Simulation summary

According to PBEsol, CoPdP (space group P4/nmm) has a product of resistivity and electron mean free path along the c direction of 34.50 10⁻¹⁶ Ω m².
According to r2SCAN, AlZnSn (space group P63mc) has a product of resistivity and electron mean free path along the c direction of 13.38 10⁻¹⁶ Ω m².
At the PBEsol level, VTaN (space group P-3m1, no. 164) (keeping the TaNbN lattice) shows a product of resistivity and electron mean free path along the c direction of 13.71 10⁻¹⁶ Ω m².
According to r2SCAN, Zr2In2N (space group R-3m) has a product of resistivity and electron mean free path along the c direction of 18.93 10⁻¹⁶ Ω m².
At the r2SCAN level, Zn2AgZr (space group P4/mmm, no. 123) shows a product of resistivity and electron mean free path along the c direction of 8.234 10⁻¹⁶ Ω m².
At the r2SCAN level, Al2Ga3Y (space group P-3m1, no. 164) shows a product of resistivity and electron mean free path along the c direction of 31.69 10⁻¹⁶ Ω m².
According to PBEsol, NiHfSc (space group P4/nmm, no. 129) (keeping the YHfNi lattice) has a product of resistivity and electron mean free path along the c direction of 15.07 10⁻¹⁶ Ω m².
At the r2SCAN level, NiRu3Y2 (space group R-3m, no. 166) (keeping the Sc2Ru3Ni lattice) shows a product of resistivity and electron mean free path along the c direction of 73.23 10⁻¹⁶ Ω m².
According to r2SCAN, Ti4NiAl (space group I422) has a product of resistivity and electron mean free path along the c direction of 9.864 10⁻¹⁶ Ω m².
According to r2SCAN, NbTiSi2As2 (space group P4mm, no. 99) has a product of resistivity and electron mean free path along the c direction of 48.19 10⁻¹⁶ Ω m².
At the r2SCAN level, MoGeSi (space group P4/mmm) shows a product of resistivity and electron mean free path along the c direction of 51.98 10⁻¹⁶ Ω m².
At the r2SCAN level, AlB2-type HfB2 (space group P6/mmm, no. 191) shows a product of resistivity and electron mean free path along the c direction of 23.03 10⁻¹⁶ Ω m².
At the r2SCAN level, ordered Ca2Sb0.5As0.5 (space group P4/mmm, no. 123) shows a product of resistivity and electron mean free path along the c direction of 26.28 10⁻¹⁶ Ω m².
At the PBEsol level, Pd2NiAl3 (space group P4/mmm) shows a product of resistivity and electron mean free path along the c direction of 9.926 10⁻¹⁶ Ω m².
According to LDA, hcp Rh (space group P63/mmc) (at 12 GPa) has a product of resistivity and electron mean free path along the c direction of 2.552 10⁻¹⁶ Ω m².
According to r2SCAN, Cd2CaGeSi (space group I4mm, no. 107) has a product of resistivity and electron mean free path along the c direction of 11.79 10⁻¹⁶ Ω m².
At the r2SCAN level, Ag2RuSc3 (space group P4/mmm, no. 123) (keeping the Sc3RuPt2 lattice) shows a product of resistivity and electron mean free path along the c direction of 8.503 10⁻¹⁶ Ω m².
According to PBEsol, Pd2CaGe2 (space group I4/mmm, no. 139) has a product of resistivity and electron mean free path along the c direction of 11.75 10⁻¹⁶ Ω m².
At the LDA level, V (space group Im-3m) (+0.75% uniaxial strain along [111]) shows a product of resistivity and electron mean free path along the c direction of 3.387 10⁻¹⁶ Ω m².
According to PBEsol, AlB2 (space group P6/mmm) has a product of resistivity and electron mean free path along the c direction of 6.741 10⁻¹⁶ Ω m².
At the r2SCAN level, CuBaGe3 (space group I4mm, no. 107) shows a product of resistivity and electron mean free path along the c direction of 86.29 10⁻¹⁶ Ω m².
According to PBEsol, AgCdTa (space group P4/nmm, no. 129) has a product of resistivity and electron mean free path along the c direction of 20.96 10⁻¹⁶ Ω m².
At the r2SCAN level, Zr2YN3 (space group P-3m1, no. 164) shows a product of resistivity and electron mean free path along the c direction of 14.33 10⁻¹⁶ Ω m².
At the PBEsol level, AlTi2 (space group I4/mcm, no. 140) shows a product of resistivity and electron mean free path along the c direction of 9.229 10⁻¹⁶ Ω m².